Calculated properties

Formula  Space group  Functional  Remark  Result
Ra2BiIrO6  Fm-3m  r²SCAN  -  mean Bader charge (Ra) 1.62 e; mean Bader charge (Bi) 1.99 e; mean Bader charge (Ir) 1.99 e; mean Bader charge (O) -1.20 e
triclinic AgCuPd2F8 (silver copper palladium fluoride)  P-1, no. 2  r²SCAN  metallic, and in good metals electrons carry most of the heat  bulk over shear modulus 3.60; longitudinal sound speed 3.67 km/s; transverse sound speed 1.65 km/s; mean sound speed 1.86 km/s; Debye temperature 234 K; minimum lattice thermal conductivity 0.69 W/(m K)
koettigite (Zn3(AsO4)2·8H2O)  -  r²SCAN+rVV10  -  hole mass (at 7° from c) 6.2 m_e; hole mass (along b) 14 m_e; hole mass (at 7° from the normal to the bc plane) 25 m_e
triclinic C13H8CuN4O6  P-1, no. 2  HSE06  -  sizes of the largest moments within atomic spheres (Cu) 0.75 μB
trigonal Ba-Ca-Pt-Sn compound BaCaPt2Sn2  P-3m1, no. 164  r²SCAN  -  shear modulus 27.5 GPa; Young's modulus 72.3 GPa; Poisson ratio 0.31; density 8.63 g/cm³; hydrostatic bulk modulus 60.6 GPa; universal anisotropy index 0.74
triclinic Ca2Li2Si5O13  P-1, no. 2  r²SCAN + spin-orbit coupling  -  valence spin splitting 0.00 meV; valence spin splitting coefficient α 0.00 eV Å; conduction spin splitting 0.00 meV; conduction spin splitting coefficient α 0.00 eV Å
Mg5PdIn6  Immm  r²SCAN  -  formation energy -0.18 eV/atom
monoclinic Y-Mg-Co compound Y2MgCo2  C2/c, no. 15  r²SCAN  -  states at the Fermi level per eV per atom of its element (Y 4d) 0.33; states at the Fermi level per eV per atom of its element (Co 3d) 0.38